Within r²SCAN+rVV10, Br3 Hg1 Tl1 (Pnma, No. 62) is found to have a magnetic moment per atom of 0.00 μ_B/atom.
Sr2Gd3Mg4 (I4/mmm) was studied in PBE, where its magnetic moment per atom equals 0.85 μ_B/atom.